According to HSE06, double perovskite CuIrLa2O6 (space group P-1) has a theoretical band gap of 0.8 eV.

At the r²SCAN level, Ir-193 Mossbauer data on HfIr4Mg3 (space group P4/mmm) shows an isomer shift against Ir metal (Ir) of 0.14 mm/s.

According to r²SCAN+rVV10, Bi7Sm3 (space group Immm) has a states at the Fermi level per eV per atom of its element (Sm 5d) of 0.42, a states at the Fermi level per eV per atom of its element (Bi 6s) of 0.036 and a states at the Fermi level per eV per atom of its element (Bi 6p) of 0.54.

At the r²SCAN level, FePd12Y3 (space group P4/mmm) shows a mean Bader charge (Y) of 1.73 e, a mean Bader charge (Fe) of 0.85 e and a mean Bader charge (Pd) of -0.50 e.